Simulation summary

monoclinic ordered Ba0.5Sr1.5GeSe4 (Pm)
functional: r²SCANh
remark: doubtful: it includes the strain energy of another functional's geometry
energy of mixing from Ba2GeSe4 and Sr2GeSe4 in the P21/m structure: 11.64 meV/atom

monoclinic BaSrGeSe4 (Pm)
functional: HSE06
remark: doubtful: it includes the strain energy of another functional's geometry
energy of mixing from Ba2GeSe4 and Sr2GeSe4 in the P21/m structure: 7.251 meV/atom